NiGaSi (space group F-43m, #216), (110) face, NM calculation / r²SCAN / work function Φ: 4.84 eV
LaPd$_{2}$Pb (space group Pmma, #51), (001) face / r2SCAN+rVV10 / work function Φ: 3.73 eV
W2B (space group I4/mcm), (310) surface / GGA-PBE / work function Φ: 4.64 eV
Pb$_{5}$Sn$_{2}$Te$_{8}$ (space group P-3m1, #164), (0001) face / r²SCAN / work function Φ: 5.30 eV
ScAu$_{4}$ (space group I4/m, #87), (121) face / r2SCAN+rVV10 / work function Φ: 4.74 eV
Y$_{2}$ScRu$_{2}$ (space group I4/mmm, #139), (001) face / r²SCAN / work function Φ: 2.92 eV
NbIrGe (space group Pnma), (112) surface / r²SCAN / work function Φ: 4.69 eV
Li$_{2}$Ba$_{2}$Ge$_{3}$ (space group Cmcm, #63), (110) face / GGA-PBE / work function Φ: 2.46 eV
KMg$_{2}$Pt (space group Cmcm, #63), (010) face / r2SCAN+rVV10 / work function Φ: 1.95 eV
CsNaPd$_{4}$As$_{4}$ (space group P4/mmm, #123), (001) face / r²SCAN / work function Φ: 1.15 eV
TiIrPt$_{2}$ (space group P4/nmm, #129), (001) face / r²SCAN / work function Φ: 4.94 eV
ThCr2Si2-type SrCo2Si2 (space group I4/mmm), (001) surface, no spin / GGA-PBE / work function Φ: 1.73 eV